monoclinic Pb3WO6 (C2/m) by DFT-HSE06 => atomic volume 15.6 Å³/atom
trigonal CsRbLiInH6 (P3m1) by DFT-PBEsol => stiffness matrix element C13 1.74 GPa, stiffness matrix element C33 63.88 GPa, stiffness matrix element C44 7.09 GPa, Poisson's ratio (Voigt–Reuss–Hill average) 0.237, polycrystalline longitudinal elastic wave velocity vl 3.092 km/s, transverse acoustic velocity vT in polycrystalline form 1.815 km/s